Q: What does HSE06 give for Lu4Si3GeO14 (space group R-3m) (remark: doubtful: two programs disagree under PBEsol)?
A: The median optical transition energy is 13.18 eV.

Q: What does PBEsol give for Ta2WO8 (space group P1) (on the lattice of V2WO8)?
A: The median optical transition energy is 6.260 eV.

Q: What does PBEsol give for AuAlSnSe4 (space group C2) (C2 order)?
A: The median optical transition energy is 2.946 eV and the energy per atom referenced to the I-4 atomic arrangement is 25.12 meV per atom.

Task: estimate the PBEsol result for RbNiO6I (space group P312) (remark: doubtful: two programs disagree under PBEsol).
Answer: median optical transition energy 3.510 eV

Task: estimate the PBEsol result for ThRhAs (space group F-43m).
Answer: median optical transition energy 2.763 eV

Q: What does TASK give for Ga2Al4P5As (space group P3m1) ((0001)-plane biaxial strain: -4.5%)?
A: The median optical transition energy is 6.043 eV.

Q: What does r²SCAN give for ordered ZnInAsSe0.5S0.5 (space group Pm)?
A: The median optical transition energy is 4.697 eV.

Task: estimate the TM result for γ-Si3N4 (space group Fd-3m) (+1.5% biaxial strain in the (111) plane).
Answer: median optical transition energy 9.971 eV, energy relative to the unstrained structure 9.027 meV per atom and mean in-plane normal stress in the tension-positive convention 11.74 GPa